Computed values

r2SCAN predicts that an O atom (bonded to 1 In, 2 Ga and 1 Zn; 2.59 Å from the defect) at interstitial H (charge -1; as H on metal; nearest metals Zn at 1.6 Å, Zn at 1.7 Å, In at 3.2 Å, In at 3.2 Å and Ga at 3.3 Å) in amorphous form of InGaZnO4 (remark: such values missed their lab check; a learned potential made the glass; usually not the lowest form at this charge) has a quadrupole coupling C_Q of ¹⁷O of -1.87 MHz and a field-gradient asymmetry η of 0.81.

optB88-vdW//r²SCAN+rVV10 predicts that the reaction SiMe3(NMe2) → C5H14NSi* + H* (by C-H scission, with the H going to the surface's N; SiMe3(NMe2) = (dimethylamino)trimethylsilane) on clean TiN(100) surface (lateral cell area: 1.16 nm²) (remark: not checked against measurements) has a reaction energy (from the separated reactants to the adsorbed products) of -0.11 eV.